wurtzite boron monophosphide(112̄0) slab, 9.5 Å slab by HSEsol -> conduction band minimum below the vacuum level 4.07 eV
boron nitride (BN), selenium-on-nitrogen substitution (Se_N) in a sheet, 1 of 16 replaced by HSE06 (remark: doubtful) -> conduction band minimum below the vacuum level 2.11 eV
wurtzite zinc monoselenide(101̄0) slab, 10.5 Å slab by PBE -> conduction band minimum below the vacuum level 4.06 eV [experiment: ZnSe (cubic, F-43m): electron affinity = 4.09 eV]
monoclinic aluminium monoselenide (AlSe) [#12], 2D slab, 4L by LDA -> conduction band minimum below the vacuum level 3.88 eV